Simulation summary

Within r²SCAN+rVV10, hexagonal Ta₃TeI₇ (P6₃mc, No. 186) is found to have an energy of formation of -0.55 eV/atom.